First-principles data

Q: What does r²SCAN+rVV10 give for CrNbSe4 [P-6m2]?
A: The chromium electric field gradient (V<sub>zz</sub>) is -4.81 ×10²¹ V/m², the EFG asymmetry parameter η at the Cr site is 0.44, the magnitude of the Cr quadrupole coupling constant is 17.4 MHz, the maximum chromium nuclear quadrupole resonance (NQR) frequency is 9.00 MHz, the niobium electric field gradient (V<sub>zz</sub>) is -7.67 ×10²¹ V/m² and the EFG asymmetry parameter η at the Nb site is 0.04.